formula  symmetry  case  functional  remark  energy relative to the Pa-3 structure [meV/atom]
CuS2  P63/mmc, hexagonal  -  PBE+D3(BJ)  -  299.0
MgF2  Imma, orthorhombic  started as Imma  AM05  doubtful: it includes the strain energy of another functional's geometry  33.46
CuBr  P63/mmc, hexagonal  -  GGA-PBEsol  -  14.35
cubic HfO2  -  -  PW91  doubtful: it includes the strain energy of another functional's geometry  -68.96